Computed values

optB86b-vdW gives TaNbO5 in C2/m, monoclinic (remark: doubtful: it includes the strain energy of another functional's geometry) a Ta2O5–Nb2O5 mixing energy (Cmmm endmembers as reference) of -0.051 meV per atom.